First-principles data

At the HSE06 level, ordered Na1.75Li0.25Se (P-43m, cubic) (remark: doubtful: it includes the strain energy of another functional's geometry) shows an energy of mixing from Li2Se and Na2Se in the Fm-3m structure of 20.45 meV/atom.